Computed values

Au2 Pt3 (P3̄m1, no. 164) | LDA (VWN) | density of states within about 0.2 eV of the Fermi level: 0.986 states/eV per atom
Ag2 Au1 Cl6 Rb3 (C2/m, no. 12) | LDA | mean electron effective mass: 0.61 electron masses
Br1 F4 Li1 (I4̄, no. 82) | LDA | mean electronic relative permittivity: 2.261 | long-wavelength refractive index (mean over directions): 1.504 | birefringence (extraordinary less ordinary index): -0.262
Li (Im3̄m, no. 229), uniaxially strained by +1.2% along [001] | r2SCAN | density: 0.549 g/cm³ | mean distance to the nearest neighbour: 3.010 Å | shortest distance from Li to its first shell of neighbours: 3.010 Å | longest distance from Li to its first shell of neighbours: 3.010 Å | mean transverse strain: -0.652 % [observed: unstrained Li (Im-3m): density 0.55 g/cm³ (single crystal, 298 K)]
Nb1 V6 (R3̄, no. 148) | HSEsol (remark: doubtful: it relaxed to a cell whose proportions differ from the given one's by over 8%) | volume: 13.4 Å³ per atom
As1 C2 Sb1 Ta4 (P6̄m2, no. 187) | PBEsol (remark: without LO-TO splitting) | highest zone-center phonon frequency: 651 cm⁻¹
Cs2MnF2Cl4 (I4/mmm) | DD-r2SCANH | computed band gap: 3.43 eV
Pt5 Rh1 (P4/mmm, no. 123) | r2SCAN | volume: 15.0 Å³ per atom